Experiment gives Zr2Ni (I4/mcm) a superconducting temperature of 1.52 K. We ran isotropic Eliashberg theory in r²SCAN on C16 Zr₂Ni and found that its superconducting critical temperature Tc (isotropic Migdal–Eliashberg, r2SCAN) is 4.4 K.
Measurements on Nb4N3 (tetragonal, I4/mmm) find a superconducting temperature of 7.2 K. We ran isotropic Eliashberg theory in r²SCAN on gamma-Nb₄N₃ [No. 139] and found that its superconducting critical temperature Tc (isotropic Migdal–Eliashberg, r2SCAN) is 10.5 K.
When ScTi3N4 [R-3m] is calculated with isotropic Eliashberg theory in r²SCAN, the superconducting critical temperature Tc (isotropic Migdal–Eliashberg, r2SCAN) is 6.0 K.
We ran isotropic Eliashberg theory in r²SCAN on tetragonal Pr₃Re₂N₆ [No. 139] and found that its superconducting critical temperature Tc (isotropic Migdal–Eliashberg, r2SCAN) is 14.4 K.
We ran isotropic Eliashberg theory in r²SCAN on TiNbAs [Pnma] and found that its superconducting critical temperature Tc (isotropic Migdal–Eliashberg, r2SCAN) is 0.1 K.